First-principles data

SrNpZrO6 [P-31c]; r2SCAN; effective mass of conduction electrons within the a–b plane 20 m0